| formula | space group | system | theory | remark | result |
|---|---|---|---|---|---|
| molybdenum monophosphide | P-6m2, #187 | chlorine trapped by the molybdenum vacancy, Cl with 2 Mo and 6 P neighbors | DFT (r2SCAN) | not checked against measurements | binding energy of interstitial Cl to the vacancy (positive if they attract, without zero-point energy) 3.61 eV; binding energy of interstitial Cl to the vacancy (positive if they attract, with zero-point energy) 3.63 eV |
| amorphous La2Si2O7 | - | reaction La-O + HBr → La-Br + H-O of one molecule with one La-O bond, at one 2.4 Å bond picked for a low transition state, with the attacked La bonded to 9 O, and the leaving O to 1 Si and 2 La at angles of 103° and 134° to the bond | PBE0-D3(BJ) on r²SCAN+rVV10 geometries | a learned potential made the glass; the molecule falls apart with no barrier; the attacked bond doesn't fully break | theoretical gap of the cell at Γ (in the product) 6.69 eV |
| titanium(IV) carbide | Fm-3m, #225 | point defect F_{i}, kick-out configuration with F on the C site, in equilibrium with 1 bar HF and 1 bar H2, provided no compound precipitates | RPBE on rescaled r²SCAN geometries | not checked against measurements | log10 of the solubility in F atoms per host atom (100 °C) -32.0; log10 of the solubility in F atoms per host atom (400 °C) -19.5; log10 of the solubility in F atoms per host atom (800 °C) -13.6 |
| pristine Al(111) | - | ordered monolayer of the phosphonic acid C6H7O3P (R-PO(OH)2 → RPO3H* + ½ H2, R = phenyl), 4.15 molecules/nm², 2 per cell | rev-vdW-DF2 | this kind of calculation missed its lab check; such tilts were far too large | mean tilt of the tails from the surface normal 26.5 degrees |